According to RPBE+D4, intragranular diffusion of Ru in bulk Cu (remark: the same calculation in r2SCAN missed its lab check) has a migration barrier of the pair of substitutional Ru and a vacancy on Cu sites of 1.23 eV.